Simulation summary

## trigonal Sc₃Ag₃TeSe₅ (P31m)
PBE0 results
remark: doubtful: it includes the strain energy of another functional's geometry
energy relative to the composition-weighted average of ScAgTe₂ and ScAgSe₂ in their P-3m1 forms: 4.566 meV per atom